DFT results

Compound  System  Theory  Remark  Result
bare NiSi(010) surface, indexed in Pnma with b as the shortest axis  reaction Ru(EtCp)2 → Ru(EtCp)* + EtCp* (Ru(EtCp)2 = bis(ethylcyclopentadienyl)ruthenium), 1.13 nm² cell, gas at 10 Pa  transition-state theory on r2SCAN+rVV10  this method missed its lab check on sticking probabilities; a higher saddle may lie on the way; crowded by its periodic images; the adsorbed molecule has a nearly broken bond; the slab has a lower form  k_B T² d ln k/dT for the reaction from the adsorbed state at 250 °C 0.43 eV; log₁₀ of the Arrhenius prefactor for the surface reaction starting from the adsorbed state, in s⁻¹, at 250 °C 13.4; log10 k_fwd (k_fwd in s⁻¹, adsorbed reactant) at 250 °C 9.2
bare TiN(100)  (ethylcyclopentadienyl)(pyrrolyl)ruthenium adsorbed on a full inhibitor layer of acetylacetone (enol) (bound by Hacac → C5H7O2* + ½ H2; 3.4 per nm²), 1.78 nm² cell  transition-state theory on optB88-vdW//r2SCAN+rVV10  not checked against measurements; its electronic state is in doubt; with estimated vibrations  log10 of the molecular desorption rate constant in s⁻¹ at 150 °C 10.6; log10 of the molecular desorption rate constant in s⁻¹ at 250 °C 12.0; log10 of the molecular desorption rate constant in s⁻¹ at 350 °C 13.0
β-Si3N4(0001) with 6.0 OH and 6.0 NH per nm², carrying the product of O-H* + Ru(PhEt)(Et-chd) → O-Ru(PhEt)(Et-chd·H)*  reaction Ru(PhEt)(Et-chd·H)* + H2 → RuH(PhEt)(Et-chd·H)* + H* (with that H on an atom that held the fragment), 1.50 nm² cell  HSE06-D3(BJ)//r2SCAN+rVV10  not checked against measurements; a product has no bond to the surface, and might desorb; other bonds change too; the slab has a lower form  reaction energy before product desorption, relative to the separated reactants -0.94 eV
a-InGaZnO4 slab with 6.9 surface OH per nm²  reaction [C6H5N]H* + Ru(EtCp)2 → [C6H5N]Ru(EtCp)* + EtCpH (Ru(EtCp)2 = bis(ethylcyclopentadienyl)ruthenium) at a full inhibitor layer of aniline (bound by aniline + OH* → C6H6N* + H2O; 4.3 per nm²), less one molecule per cell,, 1.16 nm² cell  r2SCAN+rVV10  one patch of a glass that a learned potential made; the slab has a lower form  reacting H-C distance at the transition state 1.38 angstrom; reacting Ru-N distance at the transition state 2.24 angstrom; reacting N-H distance at the transition state 1.28 angstrom; d(Ru–C)_TS, shortest of 5 reacting pairs 2.14 angstrom; TS Ru–C distance (reacting, longest of 5) 2.76 angstrom